Task: estimate the DFT (PBEsol) result for a cluster of 4 magnesium atoms on a silanized, (101)-oriented α-cristobalite SiO2 substrate with 2.4 trimethylsilyloxy and 2.4 OH groups per square nanometre (lowest-energy isomer identified, without surface reaction) (remark: the same calculation in r2SCAN+rVV10 missed its lab check; a cluster changed between flat and heaped in this method; the flat form isn't level).
Answer: energy per atom relative to the bulk metal 1.23 eV and binding energy per atom against free atoms (positive if bound) 0.49 eV